Crystal  System  Method  Remark  Electrostatic potential jump from the vacuum below to the vacuum above [mV]
WSSe/WSSe bilayer (AbA BcB, bottom layer Se-W-S, top layer S-W-Se, both read upward)  at +2% biaxial strain, sites lettered from the bottom, anions in capitals  HSE06-D3(BJ) on r2SCAN+rVV10 geometries  not checked against measurements  -62.5
bilayer of SnSSe (S-Sn-Se from the bottom) in AbC AcB stacking  sites lettered from the bottom, anions in capitals  HSE06-D3(BJ) on r2SCAN+rVV10 geometries  not checked against measurements  603.6
antiparallel bilayer of CdI2-type ZnBr2 on SnS2 in AbC CbA stacking  sites lettered from the bottom, anions in capitals, strained to a common lattice  rev-vdW-DF2  not checked against measurements  25.3
a bilayer of α-In2Se3-type Al2Te3 (fourfold side down) in AbBcA AbBcA stacking  sites lettered from the bottom, anions in capitals  optB86b-vdW  not checked against measurements; rough, as the gap is nearly or fully closed  -2097.9
bilayer of GaSe-type GaInS2 (S-Ga-In-S from the bottom) on HfSe2 in AbC CaaC stacking  sites lettered from the bottom, anions in capitals, strained to a common lattice  rev-vdW-DF2  not checked against measurements  -223.9
ZrSSe-on-SnS2 bilayer, AbC CbA stacked, with the ZrSSe layer ordered S-Zr-Se upward  sites lettered from the bottom, anions in capitals, strained to a common lattice  HSE06-D3(BJ) on r2SCAN+rVV10 geometries  not checked against measurements  -98.2
ZrSSe (Se-Zr-S from the bottom) on ZrS2 bilayer midway between AbC AcB and AbC BaC stacking  sites lettered from the bottom, anions in capitals, strained to a common lattice  rev-vdW-DF2  not checked against measurements  34.0
bilayer of GaSe-type GaInS2 (S-Ga-In-S from the bottom) on SnSe2 midway between AbC AccA and AbC BaaB stacking  sites lettered from the bottom, anions in capitals, strained to a common lattice  HSE06-D3(BJ) on r2SCAN+rVV10 geometries  not checked against measurements  -349.9